First-principles data

| Formula | Space group | Method | Volume [A^3/atom] |
|---|---|---|---|
| HfNi6Ge4 | P-6m2 | DFT (r2SCAN) | 13.0 |